CdSbP in R3m was studied in DFT (LDA), where its density of states within about 0.4 eV of the Fermi energy equals 0.349 states/eV per atom.